Calculated properties

Ti2IrAl3 in P63/mmc, neutral Ir-on-Ti antisite, 36-atom cell, from the pure elements / r2SCAN / energy of formation: 0.27 eV